{"compound": "hydroxylated monoclinic HfO2(-111) surface (2.3 terminal OH/nm², 2.3 bridging OH/nm²)", "system": "surface Hf atom (bonded to 7 O; 1.8 Å below the adsorbate-free surface's top heavy atom) beside intact adsorbed HfCl4, at a coverage of 0.76/nm²", "method": "PBEsol ΔSCF on r2SCAN+rVV10 geometries", "remark": "its lab check passed, but had no case like this; partly dissociated, with a bond stretched by over 18%; its calibration, in a metal, may not carry over; at best metastable, as a reacted form is lower; a bond of the surface opens; less sure for a transition metal in a compound", "Hf 4f7/2 core-level binding energy (CLBE, from the surface's pre-adsorption vacuum level, aligned to one measured peak) [eV]": 20.95}
{"compound": "amorphous SiO2 with 4.1 OH per nm²", "system": "Hf atom (in C7H11HfN; bonded to N and 5 C, and to 2 O of the surface) of the adsorbed product of the step O-H* + O-Hf(C5H5)(NMe2)2* → (O)2Hf(C5H5)(NMe2)* + HNMe2 (earlier: HfCp(NMe2)3 binds at O-H and loses NMe2 as HNMe2), coverage 0.69 per nm²", "method": "PBEsol ΔSCF on r2SCAN+rVV10 geometries", "remark": "its lab check passed, but had no case like this; one small patch, and a learned potential made the glass; the surface is metastable, as it has a lower form; its calibration, in a metal, may not carry over; the product may have lower forms; less sure for a transition metal in a compound", "Hf 4f7/2 core-level binding energy (CLBE, from the surface's pre-adsorption vacuum level, aligned to one measured peak) [eV]": 22.12}
{"compound": "Ru(0001) (clean surface)", "system": "Hf atom (in C10H10ClHf; bonded to 10 C and Cl, and to 3 Ru of the surface) of reacted HfCp2Cl2 (split into C10H10ClHf (on Ru) and Cl (on Ru)), at a coverage of 0.99/nm²", "method": "PBEsol ΔSCF on r2SCAN+rVV10 geometries", "remark": "its lab check passed, but had no case like this; its calibration, in a metal, may not carry over; other products may be lower; less sure for a transition metal in a compound", "Hf 4f7/2 core-electron binding energy (CEBE) from E_F on a scale anchored to one measured line [eV]": 15.48}